DFT results

Crystal	Space group	Method	Result
hexagonal ZrAgZn	P-62m	PET-MAD-S 1.6 (machine-learned potential)	lowest zone-centre optic mode frequency (negative when imaginary) 64.44 cm^-1
Hf2Rh2GaAl	P-6m2	PBEsol	compression modulus 159 GPa